Within r2SCAN meta-GGA, orthorhombic Ba₂YCu₃O₇ is found to have a 44 component of the elastic stiffness tensor in Voigt notation of 58.0 GPa, a 55 component of the elastic stiffness tensor in Voigt notation of 47.2 GPa and a 66 component of the elastic stiffness tensor in Voigt notation of 97.1 GPa.
CaY₂Se₂S₂ (space group P2/m) was studied in r²SCAN+rVV10, where its 44 component of the elastic stiffness tensor in Voigt notation equals 32.7 GPa, its 55 component of the elastic stiffness tensor in Voigt notation equals 35.7 GPa, its 66 component of the elastic stiffness tensor in Voigt notation equals 39.3 GPa, its 15 component of the elastic stiffness tensor in Voigt notation equals -12.0 GPa, its 25 component of the elastic stiffness tensor in Voigt notation equals 7.9 GPa and its 35 component of the elastic stiffness tensor in Voigt notation equals -5.1 GPa.
Within r2SCAN meta-GGA, CaAgVO4 (space group P21/m) (remark: elastically unstable) is found to have a 11 component of the elastic stiffness tensor in Voigt notation of 95.6 GPa, a 12 component of the elastic stiffness tensor in Voigt notation of 3.9 GPa, a 13 component of the elastic stiffness tensor in Voigt notation of 20.7 GPa, a 22 component of the elastic stiffness tensor in Voigt notation of 34.1 GPa, a 23 component of the elastic stiffness tensor in Voigt notation of 25.7 GPa and a 33 component of the elastic stiffness tensor in Voigt notation of 126 GPa.
Within r2SCAN meta-GGA, Ag₂ZnSiO₄ (space group Pc) is found to have a 46 component of the elastic stiffness tensor in Voigt notation of -1.4 GPa.
Within r²SCAN+rVV10, C₁₆H₃₂N₂O₉ (space group C2) is found to have a 11 component of the elastic stiffness tensor in Voigt notation of 46.6 GPa, a 12 component of the elastic stiffness tensor in Voigt notation of 14.2 GPa, a 13 component of the elastic stiffness tensor in Voigt notation of 11.0 GPa, a 22 component of the elastic stiffness tensor in Voigt notation of 45.4 GPa, a 23 component of the elastic stiffness tensor in Voigt notation of 15.9 GPa and a 33 component of the elastic stiffness tensor in Voigt notation of 35.5 GPa.
Ca₅Zn₂ (space group C2/c) was studied in r2SCAN meta-GGA, where its 11 component of the elastic stiffness tensor in Voigt notation equals 35.2 GPa, its 12 component of the elastic stiffness tensor in Voigt notation equals 17.1 GPa, its 13 component of the elastic stiffness tensor in Voigt notation equals 19.5 GPa, its 22 component of the elastic stiffness tensor in Voigt notation equals 35.1 GPa, its 23 component of the elastic stiffness tensor in Voigt notation equals 21.2 GPa and its 33 component of the elastic stiffness tensor in Voigt notation equals 34.0 GPa.
CaAg6F8 (space group R-3) was studied in r2SCAN meta-GGA (remark: elastically unstable), where its 15 component of the elastic stiffness tensor in Voigt notation equals 6.6 GPa.
Within r2SCAN meta-GGA, MgAg₃Zn₃ (space group P6₃/m) is found to have a 11 component of the elastic stiffness tensor in Voigt notation of 118 GPa, a 12 component of the elastic stiffness tensor in Voigt notation of 81.1 GPa, a 13 component of the elastic stiffness tensor in Voigt notation of 73.5 GPa, a 33 component of the elastic stiffness tensor in Voigt notation of 139 GPa and a 44 component of the elastic stiffness tensor in Voigt notation of 32.1 GPa.
Within r2SCAN meta-GGA, Sc6Ni5Ga (space group Cmmm) is found to have a 44 component of the elastic stiffness tensor in Voigt notation of 50.2 GPa, a 55 component of the elastic stiffness tensor in Voigt notation of 49.5 GPa and a 66 component of the elastic stiffness tensor in Voigt notation of 37.8 GPa.
C₂H₈ClN₅O (space group P-1) was studied in r²SCAN+rVV10, where its 24 component of the elastic stiffness tensor in Voigt notation equals -0.8 GPa, its 25 component of the elastic stiffness tensor in Voigt notation equals -1.3 GPa, its 26 component of the elastic stiffness tensor in Voigt notation equals 1.0 GPa, its 34 component of the elastic stiffness tensor in Voigt notation equals 0.2 GPa, its 35 component of the elastic stiffness tensor in Voigt notation equals 3.0 GPa and its 36 component of the elastic stiffness tensor in Voigt notation equals 1.5 GPa.
Within r2SCAN meta-GGA, Y3Sc7 (space group C2/m) is found to have a 44 component of the elastic stiffness tensor in Voigt notation of 41.0 GPa, a 55 component of the elastic stiffness tensor in Voigt notation of 20.9 GPa, a 66 component of the elastic stiffness tensor in Voigt notation of 36.1 GPa, a 15 component of the elastic stiffness tensor in Voigt notation of 9.2 GPa, a 25 component of the elastic stiffness tensor in Voigt notation of 6.1 GPa and a 35 component of the elastic stiffness tensor in Voigt notation of -12.6 GPa.
SbB₃O₆ (space group C2) was studied in r2SCAN meta-GGA, where its 44 component of the elastic stiffness tensor in Voigt notation equals 21.5 GPa, its 55 component of the elastic stiffness tensor in Voigt notation equals 84.5 GPa, its 66 component of the elastic stiffness tensor in Voigt notation equals 79.4 GPa, its 15 component of the elastic stiffness tensor in Voigt notation equals -53.5 GPa, its 25 component of the elastic stiffness tensor in Voigt notation equals 13.4 GPa and its 35 component of the elastic stiffness tensor in Voigt notation equals -47.8 GPa.
Within r²SCAN+rVV10, YAlSe₃ (space group Pm) is found to have a 44 component of the elastic stiffness tensor in Voigt notation of 12.3 GPa, a 55 component of the elastic stiffness tensor in Voigt notation of 6.2 GPa, a 66 component of the elastic stiffness tensor in Voigt notation of 10.9 GPa, a 15 component of the elastic stiffness tensor in Voigt notation of 0.2 GPa, a 25 component of the elastic stiffness tensor in Voigt notation of -1.4 GPa and a 35 component of the elastic stiffness tensor in Voigt notation of -0.5 GPa.
Ge₃As₂P (space group C2/m) was studied in r²SCAN+rVV10, where its 11 component of the elastic stiffness tensor in Voigt notation equals 44.2 GPa, its 12 component of the elastic stiffness tensor in Voigt notation equals 31.4 GPa, its 13 component of the elastic stiffness tensor in Voigt notation equals 15.9 GPa, its 22 component of the elastic stiffness tensor in Voigt notation equals 144 GPa, its 23 component of the elastic stiffness tensor in Voigt notation equals 12.0 GPa and its 33 component of the elastic stiffness tensor in Voigt notation equals 101 GPa.
Within r2SCAN meta-GGA, Ba₄PtAg₃ (space group Pmm2) is found to have a 11 component of the elastic stiffness tensor in Voigt notation of 44.2 GPa, a 12 component of the elastic stiffness tensor in Voigt notation of 21.0 GPa, a 13 component of the elastic stiffness tensor in Voigt notation of 18.4 GPa, a 22 component of the elastic stiffness tensor in Voigt notation of 44.3 GPa, a 23 component of the elastic stiffness tensor in Voigt notation of 21.5 GPa and a 33 component of the elastic stiffness tensor in Voigt notation of 36.6 GPa.
C₁₂H₂₂BN (space group P2₁) was studied in r²SCAN+rVV10, where its 44 component of the elastic stiffness tensor in Voigt notation equals 7.9 GPa, its 55 component of the elastic stiffness tensor in Voigt notation equals 7.8 GPa, its 66 component of the elastic stiffness tensor in Voigt notation equals 5.1 GPa, its 15 component of the elastic stiffness tensor in Voigt notation equals -1.2 GPa, its 25 component of the elastic stiffness tensor in Voigt notation equals -1.7 GPa and its 35 component of the elastic stiffness tensor in Voigt notation equals 3.9 GPa.
Within r2SCAN meta-GGA, Sc2GaGe (space group Amm2) is found to have a 44 component of the elastic stiffness tensor in Voigt notation of 54.0 GPa, a 55 component of the elastic stiffness tensor in Voigt notation of 47.9 GPa and a 66 component of the elastic stiffness tensor in Voigt notation of 95.9 GPa.
Within r2SCAN meta-GGA, RuSi4P4 (space group P1) is found to have a 44 component of the elastic stiffness tensor in Voigt notation of 92.7 GPa, a 55 component of the elastic stiffness tensor in Voigt notation of 125 GPa, a 66 component of the elastic stiffness tensor in Voigt notation of 111 GPa, a 14 component of the elastic stiffness tensor in Voigt notation of -7.3 GPa, a 15 component of the elastic stiffness tensor in Voigt notation of 6.8 GPa and a 16 component of the elastic stiffness tensor in Voigt notation of 9.3 GPa.
Ca2Zn7F18 (space group P-1) was studied in r2SCAN meta-GGA, where its 11 component of the elastic stiffness tensor in Voigt notation equals 123 GPa, its 12 component of the elastic stiffness tensor in Voigt notation equals 58.3 GPa, its 13 component of the elastic stiffness tensor in Voigt notation equals 39.5 GPa, its 22 component of the elastic stiffness tensor in Voigt notation equals 111 GPa, its 23 component of the elastic stiffness tensor in Voigt notation equals 53.1 GPa and its 33 component of the elastic stiffness tensor in Voigt notation equals 81.3 GPa.
Within r²SCAN+U, CuNiP₂O₇ (space group C2) is found to have a 46 component of the elastic stiffness tensor in Voigt notation of 13.7 GPa.
Within r2SCAN meta-GGA, Ru3CuGa4 (space group Pmmm) is found to have a 44 component of the elastic stiffness tensor in Voigt notation of 83.6 GPa, a 55 component of the elastic stiffness tensor in Voigt notation of 78.4 GPa and a 66 component of the elastic stiffness tensor in Voigt notation of 118 GPa.
BaSrRhP (space group Amm2) was studied in r²SCAN+rVV10, where its 11 component of the elastic stiffness tensor in Voigt notation equals 112 GPa, its 12 component of the elastic stiffness tensor in Voigt notation equals 26.6 GPa, its 13 component of the elastic stiffness tensor in Voigt notation equals 32.2 GPa, its 22 component of the elastic stiffness tensor in Voigt notation equals 80.7 GPa, its 23 component of the elastic stiffness tensor in Voigt notation equals 40.4 GPa and its 33 component of the elastic stiffness tensor in Voigt notation equals 77.5 GPa.
Sr3Pd3Ga (space group C2/m) was studied in r2SCAN meta-GGA, where its 46 component of the elastic stiffness tensor in Voigt notation equals 2.5 GPa.
Within r²SCAN+U, SrLaMnTiO₆ (space group P1) is found to have a 45 component of the elastic stiffness tensor in Voigt notation of -6.0 GPa, a 46 component of the elastic stiffness tensor in Voigt notation of -4.6 GPa and a 56 component of the elastic stiffness tensor in Voigt notation of -9.0 GPa.